First-principles data

With r²SCAN+rVV10//rev-vdW-DF2, we obtain for the reaction PO* → O* + P* on Ru(0001) (remark: the same calculation in rev-vdW-DF2 missed its lab check) an ETS − EIS, with the adsorbed reactant as initial state of 0.88 eV.

Calculations on the reaction Mo(CH2CHCH2)Cp(CO)2* → MoCp(CO)2* + CH2CHCH2* on Mo(110) with RPBE//rev-vdW-DF2 (remark: it probably has a faster way to split; only an estimate, as no saddle converged) yield an ETS − EIS, with the adsorbed reactant as initial state of 0.12 eV and a transition-state energy relative to the gas-phase reactant of -2.21 eV.